Calculated properties

compound	symmetry	system	theory	remark	ionisation energy [eV]	observed
SnGe$_4$Si (11$\bar{2}$0) surface	P3m1	H-capped slab of thickness 8.2 Å	DFT-r2SCAN	-	4.65	-
ordered In$_{0.5}$Ga$_{0.5}$Se$_{0.5}$Te$_{0.5}$	Cm	free-standing 2D crystal, thickness of 3 layers	DFT (LDA)	doubtful	5.35	-
hafnium diselenide (HfSe$_2$)	P6$_3$/mmc	free-standing 2D crystal, thickness of 4 layers	DFT-PBE	-	5.74	-
CdZn$_2$S$_3$ (100) surface	I$\bar{4}$m2	film thickness 7.9 Å	DFT (LDA)	-	6.03	-
germanium monotelluride (GeTe)	P6$_3$/mmc	(10$\bar{1}$0) face, film thickness 7.4 Å	DFT-PBE	-	4.14	-
Al2Se3	Cc	(010) surface, 6.7 Å film	DFT-r2SCAN	-	6.16	-
ZrSnS$_4$	P2/m	free-standing 2D crystal, thickness of 3 layers	PBE+D3(BJ)	-	6.55	-
CaSc$_2$CO$_2$ (100) surface	I4/mmm	film thickness 3.9 Å	DFT-PBE	-	2.37	-
ordered GaP$_{0.5}$Sb$_{0.5}$ (11$\bar{2}$0) surface	P3m1	film thickness 8.3 Å	DFT-PBEsol	-	4.90	-
K$_2$PtH$_4$ (100) surface	I4/mmm	film thickness 8.5 Å	DFT-PBEsol	-	5.00	-
rock-salt thallium(I) iodide (110) surface	-	film thickness 7.6 Å	DFT-PBE	-	5.20	TlI (Cmcm): ionisation energy = 5.6 eV (p-type)
lead chloride iodide (PbICl)	-	free-standing 2D crystal	DFT-PBEsol	doubtful	6.61	-